Simulation summary

compound; symmetry; theory; largest atomic moment [μB]; magnetisation [T]; size of the spin polarisation at Fermi level [%]; lead of parallel spins over the best other order [meV per magnetic atom]; experimental value
Ni2MnAl; Fm-3m; r2SCAN; 3.63; 1.16; 56; 48; -
MnAs; P3m1; r2SCAN; 3.98; 0.00; 0.0; -11.8; "MnAs (NiAs type, P63/mmc): ordered moment = 3.4 μB (for Mn); MnAs (P63/mmc): saturation magnetisation = 1.09 T (low temperature, T to 0 K)"